amorphous phase of InGaZnO4 (270 K/ps quench), In atom (neighbours O at 2.10, 2.14, 2.21, 2.27, 2.33 and 2.45 Å; nearest metal In at 3.15 Å), defect-free, quenched sample 6
functional: r2SCAN ΔSCF
remark: not checked against measurements; a learned potential made the glass
In 3d XPS binding energy shift vs. the mean over In atoms in the defect-free film: 0.24 eV